First-principles data

When the (010) surface of monoclinic Mg2AgInS4 (magnesium silver indium sulfide) (Cm) (slab thickness = 4.1 Å) is calculated with AM05, the calculated energy band gap is 2.3 eV.
When the point defect Ta_Hf in trigonal Ba3Hf2ZrO9 (barium hafnium zirconium oxide) (P-3m1) (on 1 of 6 sublattice sites) is calculated with PET-OMat-S (machine-learned potential), the substitution energy is 1.7 eV.
We ran MS2 on a neutral As interstitial in Al4PAs3 (Pm) (32-atom cell) and found that its total spin moment m_s of the cell is 1 μB and its maximum atom-resolved spin moment is 0.155 μB.
When trigonal Co3Si2Ge (P-3m1) is calculated with HSE12, the calculated energy band gap is 0.0 eV.
When tetragonal Y-Cu-Al compound YCu4Al2 (I4/mmm) is calculated with HISS, the D(E) averaged from about 0.2 eV below to about 0.2 eV above E_F is 0.297 states/eV per atom.
We ran PBEsol+DMFT on a slab cut parallel to the (110) plane of WTiO4 (tungsten titanium oxide) (~7 Å thick ({100} of the parent tetragonal lattice), outermost O replaced by Se) and found that its largest long-lived d-shell local moment in the paramagnetic state is 0.105 μB and its largest instantaneous d-electron local moment is 1.349 μB.
When orthorhombic Mn-Ni compound MnNi5 (010) (Cmmm) (slab thickness = 5.2 Å) is calculated with HSEsol, the net magnetic moment μ is 1.4 μ_B/atom.
When a slab cut parallel to the (001) plane of CaInF6 (calcium indium fluoride) (roughly 13 angstroms thick) is calculated with PBEsol, the D(E) averaged from about 0.2 eV below to about 0.2 eV above E_F is 1.981 states/eV per atom.
We ran AM05 on tetragonal Co4LiZnGe2 (cobalt lithium zinc germanide) (P4/mmm) and found that its D(E) averaged from about 0.4 eV below to about 0.4 eV above E_F is 0.552 states/eV per atom.
When triclinic Zn4Hg4SeSTe6 (P1) is calculated with PET-OMat-S+D3(BJ) (machine-learned potential), the polycrystalline shear wave velocity is 1.519 km s⁻¹ and the elastic Debye temperature θ_D is 164.2 K.
We ran PBEsol+D3(BJ) on the point defect S_P (next to 1 Al and 3 Ga) in monoclinic AlGa7N6P2 (Cm) (on 1 of 4 sublattice sites) (remark: doubtful: it includes the strain energy of another functional's geometry) and found that its substitution energy is -0.5 eV.
We ran PBEsol on the point defect Vac_Al[0] (site 2 of 2) in triclinic Ba-Al compound Ba2Al3 (P-1) (barium-rich, 30 atoms/cell) and found that its ΔE_f is 0.4 eV.
When the point defect Y_Ca[0] in rhombohedral Ca-Y-Al compound CaY2Al9 (R-3m) (48-atom supercell) is calculated with revTPSS, the D(E) averaged from about 0.4 eV below to about 0.4 eV above E_F is 0.469 states/eV per atom.
When monoclinic Pd8Si2P (110) (C2/m) (slab thickness = 7.7 Å) is calculated with r²SCAN, the specific surface energy is 1.6 J m⁻².
We ran HSE06 on monoclinic Ba-Ga-Bi compound Ba5Ga2Bi5 (110) (C2/m) (slab thickness = 4.5 Å) (remark: doubtful: it includes the strain energy of another functional's geometry) and found that its specific surface energy is 0.5 J m⁻².
When a two-dimensional structure of orthorhombic GaSBr (Pmn2_1) (2-layer-thick film) is calculated with r2SCAN+D3(BJ), the cleaving energy is 0.2 J m⁻².